Calculated properties

According to r²SCAN, a-Al2O3/a-InGaZnO4 interface with a nearby oxygen vacancy (site in the amorphous Al2O3 film, 2.0 Å off interface 1, bonds to 2 aluminum and 1 indium) (remark: one site in one model; shallow levels aren't counted; a lower structure may be missing) has a stable charge state q for any EF in the a-InGaZnO4 gap of 2 e. According to r²SCAN, Al_Ga near the interface of an a-SiO2 layer on a-InGaZnO4 (model #2) (distance from interface 1 into the amorphous InGaZnO4: 2.3 Å) (remark: one site in one model; shallow levels aren't counted) has a stable charge state q for any EF in the a-InGaZnO4 gap of 0.00 e.